Computed values

Q: What does TM give for a neutral In-on-Ga antisite (site 1 of 2) in InCu3Ga4O8 (indium copper gallium oxide) (Pmm2) (32-atom cell, from the pure elements) (remark: doubtful: it includes the strain energy of another functional's geometry)?
A: The formation energy is 1.58 eV.

Task: estimate the HSE06 hybrid DFT result for a neutral In vacancy in H1 In1 O2 (P2_13) (64-atom cell, from the pure elements).
Answer: formation energy 8.24 eV

Task: estimate the HSE06 hybrid DFT result for a neutral Sr interstitial in SrIr2Zn (R-3m) (32-atom cell, from the pure elements) (remark: doubtful: it includes the strain energy of another functional's geometry).
Answer: formation energy 0.56 eV

Q: What does rev-vdW-DF2 give for a neutral S-on-Pt antisite (6-fold site) in Pt2AgS3 (platinum silver sulfide) (P-3m1) (36-atom cell, from the pure elements) (remark: doubtful: it includes the strain energy of another functional's geometry)?
A: The formation energy is 1.45 eV.

Task: estimate the WC result for a neutral Zr vacancy (site 3 of 4) in Hf3Zr4TiN8 (hafnium zirconium titanium nitride) (Cm) (48-atom cell, from the pure elements) (remark: doubtful: it includes the strain energy of another functional's geometry).
Answer: formation energy 3.39 eV

Task: estimate the DFT (PBEsol) result for a neutral Mo vacancy (site 4 of 5) in TaWMo5 (I4mm) (35-atom cell, from the pure elements).
Answer: formation energy 3.82 eV

Q: What does PET-OMat-S (machine-learned potential) give for a neutral Co vacancy (site 1 of 3) in Co5PdNi6 intermetallic (Cmmm) (36-atom cell, from the pure elements)?
A: The formation energy is 1.62 eV.

Q: What does HSE06 hybrid DFT give for neutral interstitial Ta in TaNbC2 (tantalum niobium carbide) (P31m) (36-atom cell, from the pure elements) (remark: doubtful: it includes the strain energy of another functional's geometry)?
A: The formation energy is 0.71 eV.

Q: What does DFT-LDA give for a neutral Te vacancy (next to 2 Cd and 2 Zn) in Cd1 S1 Te3 Zn3 (Pmm2) (32-atom cell, from the pure elements) (remark: doubtful: it includes the strain energy of another functional's geometry)?
A: The formation energy is 2.44 eV.

Q: What does r2SCAN+D3(BJ) give for a neutral Cu vacancy (site 1 of 2) in AgCu2BiF8 (I-4) (24-atom cell, from the pure elements) (remark: doubtful)?
A: The formation energy is 3.07 eV.

Task: estimate the MS-B86bl result for a neutral Te vacancy (3-fold site) in As2 Te1 (P-3m1) (63-atom cell, Te-rich) (remark: doubtful: it includes the strain energy of another functional's geometry).
Answer: formation energy 1.30 eV

Task: estimate the vdW-DF2 result for a neutral Zn-on-Cd antisite (site 2 of 3) in MgCd3Zn2O6 (magnesium cadmium zinc oxide) (Pm) (24-atom cell, from the pure elements) (remark: doubtful: it includes the strain energy of another functional's geometry).
Answer: formation energy -1.67 eV

Q: What does SevenNet-0 (machine-learned potential) give for a neutral Al vacancy (site 2 of 3) in Al7 As4 Ga1 Sb4 (R3) (32-atom cell, from the pure elements)?
A: The formation energy is 1.00 eV.

Task: estimate the SG4 result for a neutral In vacancy (next to 1 N and 3 P) in Al2 In4 N3 P3 (Cm) (36-atom cell, from the pure elements) (remark: doubtful: it includes the strain energy of another functional's geometry).
Answer: formation energy 2.14 eV

Q: What does r2SCAN meta-GGA give for a neutral P vacancy (site 3 of 3) in Al3 As4 In4 P3 (P1) (42-atom cell, from the pure elements) (remark: doubtful)?
A: The formation energy is 3.03 eV.

Q: What does PET-OMat-S (machine-learned potential) give for a neutral Ni vacancy (site 2 of 3) in Sr2Ni4SnSb3 (strontium nickel tin antimonide) (P-4m2) (30-atom cell, from the pure elements)?
A: The formation energy is 0.27 eV.